DFT results

Within HSE03, a (100)-oriented surface of AgCd$_2$AlS$_4$ (I-42m) (8.6-Å-thick slab) is found to have a computed energy band gap of 2.12 eV.